Ni$_3$Zn (space group I4/mmm, #139), neutral Zn-site vacancy (V$_{\mathrm{Zn}}$); r²SCAN; change in net spin moment caused by a single vacancy: 1.08 μB
(001) Pd$_6$Ag$_3$Ge surface (space group P2$_1$/m, #11); r²SCAN; surface energy per unit area: 1.32 J m-2
Zn(SH)Br (space group P63mc); G0W0@r2SCAN; theoretical difference between the direct and fundamental G0W0 band gaps without excitonic effects: 0.15 eV
MgHg$_2$CdTe$_4$ (space group I$\bar{4}$2m, #121); r²SCAN; compression modulus: 39 GPa
BaMg$_2$In$_6$O$_{12}$ (space group P$\bar{6}$, #174); the study of doping limits (r2SCAN, against HSE06's band edges); E$_C$ − E$_F$ at the n-type doping limit: 2.00 eV; p-type dopability limit above the valence band edge: 2.46 eV
O3-NaScO$_2$; r2SCAN+rVV10; magnetic moment per atom: 0.00 μB/atom
(110) MgPdTe surface (space group F$\bar{4}$3m, #216); r²SCAN; surface energy per unit area: 0.66 J m-2
La$_4$Au$_2$O (space group Fd$\bar{3}$m, #227); r2SCAN+rVV10; cell volume per atom: 25.3 Å^3/atom